Computed values

compound, space group, system, method, remark, formation enthalpy [eV]
SnSi2Ge3, P3m1, "neutral Sn-on-Si antisite (site 2 of 2), 24-atom cell, from the pure elements", PBEsol, -, 0.08
ZrSeTe, P-6m2, "neutral tellurium on the selenium site, 24-atom cell, from the pure elements", PBE+D3(BJ), -, 0.62
Nb3C2I, P-3m1, "neutral boron at an interstitial site, 24-atom cell, from the pure elements", r²SCAN, doubtful: it includes the strain energy of another functional's geometry, 2.45
Al8Te4SeS3, -, "neutral aluminum vacancy (site 3 of 4) in a sheet, 32-atom cell, from the pure elements", r²SCAN, -, 1.42
ScInAl2O6, R3, "neutral aluminum on the scandium site, 40-atom cell, from the pure elements", LDA, doubtful: it includes the strain energy of another functional's geometry, 2.15
Si3Ge, Imm2, "neutral Ge interstitial, 32-atom cell, Si-rich", PET-MAD-S 1.6 (machine-learned potential), -, 3.37
SnGe15, P3m1, "neutral germanium vacancy (site 3 of 15), 48-atom cell, Sn-rich", AM05, doubtful: it includes the strain energy of another functional's geometry, 2.15
TaAl, P4/mmm, "neutral Ta vacancy, 32-atom cell, Ta-rich", PBE, -, 1.67
ZrSi5N8, I-4, "neutral N vacancy (next to 2 Si), 28-atom cell, from the pure elements", LDA, -, 3.25
SnGeSi6, P-42m, "neutral germanium vacancy, 32-atom cell, from the pure elements", LAK, doubtful: it includes the strain energy of another functional's geometry, 2.92
Rb4STe, R-3m, "neutral sulfur vacancy, 24-atom cell, from the pure elements", PBE, -, 3.57
Cu4InGa3O8, P2/m, "neutral indium on the gallium site (site 2 of 3), 32-atom cell, from the pure elements", LDA, doubtful: it includes the strain energy of another functional's geometry, 1.35